r2SCAN run on Zn₂AgSc (F-43m), point defect V_{Sc} (q = 0), 32-atom cell finished: average displacement of first-nearest-neighbor atoms away from the defect site = -0.428 Å, maximum host-atom displacement = 0.859 Å
WC run on La₅Ca₃ (P4/mmm), point defect V_{La} (q = 0) (site 1 of 3), 32-atom cell finished: density of electronic states g(E) within roughly 0.4 eV on either side of the Fermi level = 1.475 states/eV per atom
HSE06 run on AlCsTe₂ (I4/mcm), point defect Si_{Al}, 1 in 8 finished: theoretical largest spacing between adjacent energy levels near the Fermi level = 1.393 eV, theoretical electronic gap between occupied and empty levels = 0.541 eV, net magnetic moment of the simulation cell (spin only) = 1 μ_B, max. atomic spin moment ms = 0.136 μ_B
HSE06 run on InAgGeO₄ (I-4), (100) surface, 13.5 Å film finished: conduction band minimum below the vacuum level = 6.00 eV
HSE06 run on CrGe (P6/mmm), (10-10) surface, 10.0 Å film finished: density of electronic states g(E) within roughly 0.2 eV on either side of the Fermi level = 0.346 states/eV per atom
PBEsol run on AlGaIn₄N₆ (R3), point defect V_{N} (q = 0) (next to 1 Ga and 3 In), 24-atom cell, from the pure elements finished: defect formation enthalpy ΔHf = 1.61 eV
r²SCAN+rVV10 run on PtCs₂Cl₄ (P4/mmm), point defect V_{Cs} (q = 0), 28-atom cell, from the pure elements finished: defect formation enthalpy ΔHf = 5.07 eV
PBEsol run on AuLaO (P4/nmm), (101) surface, 7.0 Å film finished: γ_surf = 0.66 J m-2